Within PET-OMat-S (machine-learned potential), FeWSn2 (space group No. 4) (remark: without LO-TO splitting) is found to have a highest Γ-point phonon frequency of 219 cm⁻¹.

Within PBEsol, CoAl2 (space group P-3m1) (remark: without LO-TO splitting) is found to have a highest Γ-point phonon frequency of 349 cm⁻¹.

A 2D slab of TlI (+2% in-plane biaxial strain) was studied in LDA (remark: without LO-TO splitting), where its highest Γ-point phonon frequency equals 97 cm⁻¹.

In5GaN6 (space group No. 6) was studied in PET-OMat-S (machine-learned potential) (remark: without LO-TO splitting), where its highest Γ-point phonon frequency equals 586 cm⁻¹.